zero-bias MIM junction of FE Hf$_{0.5}$Zr$_{0.5}$O$_{2}$(001) (Pca2_1) with W(110) on both sides, 8 cation planes thick, ordered alloy, bcc W strained to fit the film, abrupt single-domain model, polarization counted from cubic fluorite, with 1/2 O added and 1/2 H added for each outermost cation at its top interface, at the bottom electrode
functional: LDA on r2SCAN+rVV10 geometries
remark: the same calculation in r2SCAN+rVV10 missed its lab check; includes any change in the interface's bonding
electron barrier change ΔΦ$_{n}$ upon polarization switching (away from the electrode minus toward it): -0.29 eV